First-principles data

| crystal | space group | system | method | result | measured |
|---|---|---|---|---|---|
| Li2AuGa | F-43m, cubic | - | PBEsol+D3(BJ) | DOS near E_F (about ±0.2 eV) 0.282 states/eV per atom; average band velocity magnitude at E_F 10.70 10⁵ m/s | - |
| CaSn | Cmcm, orthorhombic | - | GGA-PBE | DOS near E_F (about ±0.2 eV) 0.506 states/eV per atom; unscreened plasma energy averaged over polarisation directions 3.033 eV; orientation-averaged ρλ product 27.03 10⁻¹⁶ Ω m² | - |
| Ca2RuNbO6 | P4/mmm, tetragonal | in the Sr2RuNbO6 lattice | PW91 | DOS near E_F (about ±0.2 eV) 0.244 states/eV per atom; spin polarization P close to the Fermi level -55.28 %; maximum atom-resolved spin moment 0.860 Bohr magnetons | - |
| CSi3 | R3m, rhombohedral | - | LAK | DOS near E_F (about ±0.2 eV) 0.175 states/eV per atom; average band velocity magnitude at E_F 7.441 10⁵ m/s | - |
| AgCo | Pmmn | on the lattice of AgAl | GGA-PBE | DOS near E_F (about ±0.2 eV) 1.246 states/eV per atom; average band velocity magnitude at E_F 2.466 10⁵ m/s; spin polarization P close to the Fermi level -75.28 %; maximum atom-resolved spin moment 1.904 Bohr magnetons | - |
| Ba2RuSnO6 | P4/mmm, tetragonal | - | LAK | DOS near E_F (about ±0.2 eV) 0.218 states/eV per atom; spin polarization P close to the Fermi level -80.77 %; maximum atom-resolved spin moment 1.520 Bohr magnetons | - |
| hcp Pt | - | - | PW91 | DOS near E_F (about ±0.2 eV) 1.925 states/eV per atom; average band velocity magnitude at E_F 3.661 10⁵ m/s | - |
| NbSSe | P-6m2, hexagonal | - | LDA | DOS near E_F (about ±0.2 eV) 0.903 states/eV per atom | - |
| L12 MnPt3 | - | - | BLYP | DOS near E_F (about ±0.2 eV) 0.891 states/eV per atom; average band velocity magnitude at E_F 3.902 10⁵ m/s; spin polarization P close to the Fermi level 11.33 %; maximum atom-resolved spin moment 3.856 Bohr magnetons | ordered moment = 3.72 μB (for Mn, Mn site, incompletely ordered alloy, polarized neutron diffraction) |
| V2FeAu | P4/mmm | at 16 GPa | GGA-PBE | DOS near E_F (about ±0.2 eV) 1.288 states/eV per atom; average band velocity magnitude at E_F 2.635 10⁵ m/s; spin polarization P close to the Fermi level 12.47 %; maximum atom-resolved spin moment 0.923 Bohr magnetons | - |
| NbMo | Cmmm, orthorhombic | - | PBE+D2 | DOS near E_F (about ±0.2 eV) 0.641 states/eV per atom; average band velocity magnitude at E_F 7.479 10⁵ m/s; structural energy difference relative to the P2/m form -12.43 meV/atom | - |
| body-centered cubic Ni | - | - | GGA-PBEsol | DOS near E_F (about ±0.2 eV) 1.685 states/eV per atom; average band velocity magnitude at E_F 2.662 10⁵ m/s; spin polarization P close to the Fermi level -58.14 %; maximum atom-resolved spin moment 0.522 Bohr magnetons | Ni (fcc, Fm-3m): ordered moment = 0.6 μB (for Ni, 0 K, neutron diffraction) |